First-principles data

| Compound | Functional | Result |
|---|---|---|
| hexagonal Si3N4 (11-20) grown on InGaO3 (0001) | r²SCAN+rVV10 with HSE06 band edges | valence band offset (Si3N4 relative to InGaO3) -0.76 eV; conduction band offset (Si3N4 relative to InGaO3) 1.74 eV |
| Rb2PtS2 (011) grown on Nb2Se9 (010) | r²SCAN+rVV10 with HSE06 band edges | valence band offset (Rb2PtS2 relative to Nb2Se9) -0.07 eV; conduction band offset (Rb2PtS2 relative to Nb2Se9) 0.86 eV |
| Ge2As2Te5 (0001) grown on TlI (010) | r²SCAN+rVV10 with HSE06 band edges | valence band offset (Ge2As2Te5 relative to TlI) 0.80 eV |
| GaP (110) grown on CuGaSe2 (110) | r²SCAN+rVV10 with dielectric-dependent hybrid r²SCAN band edges | valence band offset (GaP relative to CuGaSe2) -0.33 eV |